DFT results

* monoclinic ZrO2, (Sr_{Zr}–Nb_{Zr}) defect complex, charge 0, spin 1/2, about C1 symmetry, nucleus: Zr with 7 O at 2.03 to 2.48 Å, 2.04 Å from the atom with the most spin: PBEsol on HSE06 geometries (remark: this charge is never the stable one) quadrupole interaction constant eQV_zz/h for zirconium-91 30.0 MHz, site spin magnetisation (Voronoi-cell integration) -0.012 electrons